## amorphous InGaZnO_x (In/Ga/Zn molar ratio 3/1/1), In atom (neighbours O at 2.06, 2.07, 2.12, 2.12 and 2.40 Å; nearest metal Ga at 3.17 Å; 3.98 Å from the defect) at an O vacancy with one H 2.4 Å away (charge 0; as H on metal; the missing O was bonded to 3 In and 1 Ga; the metals nearest to the vacant site are Ga at 1.6 Å, In at 2.3 Å, In at 2.5 Å, In at 3.6 Å and Ga at 3.8 Å)
LAK on r2SCAN geometries results
remark: a learned potential made the glass; it may ionize in a larger cell; this form is never the stable one in HSE06
l = 0 component of the spin population in the atom's PAW augmentation sphere: 0.004 electrons
α minus β p-electron population in the atom's PAW sphere: 0.002 electrons
d-projected spin population within the atomic PAW sphere: 0.000 electrons